formula & symmetry & system & method & result \\
\hline
rhombohedral Ba1 S2 Tl2 & No. 166 & Zn substitutional on Tl, substituted fraction x = 1/14 & r2SCAN+rVV10 & lattice constant a 4.401 Å; c lattice constant 26.99 Å; ⟨d$_{NN}$⟩ (dopant site, 3-fold coordination) 2.422 Å; atomic volume change ΔΩ/Ω$_0$ -2.330 % \\
trigonal Mo1 Ta3 Zn8 & No. 156 & Cu substitutional on Zn (site 1 of 4), substituted fraction x = 1/24 & r2SCAN & lattice constant a 4.970 Å; c lattice constant 7.999 Å; ⟨d$_{NN}$⟩ (dopant site, 6-fold coordination) 2.464 Å; atomic volume change ΔΩ/Ω$_0$ -0.327 % \\
trigonal Au4 Mg3 Y2 & No. 164 & - & r2SCAN & lattice constant a 4.692 Å; c lattice constant 9.936 Å; density ρ 9.104 g/cc; average nearest-neighbor distance 2.830 Å; shortest interatomic distance 2.771 Å \\
tetragonal Hf1 In1 Pd2 & No. 123 & biaxially strained by +1.6% in the ordered crystal's own (001) plane & PBEsol & lattice constant a 3.401 Å; c lattice constant 6.211 Å \\
Sr2Ti2AsSbOF2 & I4mm & N substituting for O, 1 in 4 & r2SCAN & lattice constant a 4.084 Å; c lattice constant 20.10 Å; ⟨d$_{NN}$⟩ (dopant site, 4-fold coordination) 2.006 Å; atomic volume change ΔΩ/Ω$_0$ -0.105 % \\
Al4PAs3 & Pmn21 & - & r2SCAN & lattice constant a 3.979 Å; b lattice parameter 15.92 Å; c lattice constant 5.623 Å \\
Co6Ni7Cu & P3m1 & Zn substituting for Co (site 1 of 6), 4.17% Zn & r2SCAN & lattice constant a 2.470 Å; c lattice constant 28.35 Å; ⟨d$_{NN}$⟩ (dopant site, 12-fold coordination) 2.484 Å; atomic volume change ΔΩ/Ω$_0$ 0.339 % \\
kesterite CZGS & I$\bar{4}$, #82 & Ca substitutional on Zn, substituted fraction x = 1/5 & r2SCAN & lattice constant a 5.324 Å; c lattice constant 10.71 Å; ⟨d$_{NN}$⟩ (dopant site, 4-fold coordination) 2.633 Å; atomic volume change ΔΩ/Ω$_0$ 2.380 % \\